Relaxed structures from a DFT study of the aqueous cleavage of the Si-O bond of SiF3-OSiH3 (a cluster model of SiO2) by water; 3 further explicit waters

They can include metastable forms and fragments. Learned potentials proposed many of the starting structures.

The products' complex (3 F, 11 H, 5 O and 2 Si atoms, singlet), relaxed in B3LYP-D4 in a continuum of water:
21
pbc="F F F"
F -3.799 0.023 0.186
Si -2.233 -0.198 0.039
F -2.02 -1.707 -0.413
F -1.654 -0.082 1.514
O 1.222 -0.929 -0.069
Si 1.241 -2.491 0.475
O 1.47 1.142 1.542
O 0.427 0.258 -2.329
O -1.619 0.862 -0.969
O -0.166 2.979 0.335
H 0.276 -2.682 1.586
H 2.594 -2.873 0.954
H 0.865 -3.341 -0.676
H 0.248 -0.366 -3.05
H 2.369 1.504 1.557
H 0.852 -0.274 -1.607
H 1.347 -0.16 0.565
H -0.82 0.631 -1.589
H -0.734 3.467 0.952
H 0.907 1.856 1.147
H -0.773 2.384 -0.149
